* Cs2KHSe2O8 (C2/m): HSE06 hybrid DFT (remark: doubtful: the cell and its end members may not have kept one structure) energy of mixing from Cs3HSe2O8 and K3HSe2O8 in the C2/m structure 1.952 meV/atom
* CsK$_2$HSe$_2$O$_8$ (Cm): MACE-MPA-0 (machine-learned potential) (remark: doubtful: the cell and its end members may not have kept one structure) energy of mixing from Cs3HSe2O8 and K3HSe2O8 in the C2/m structure 8.249 meV/atom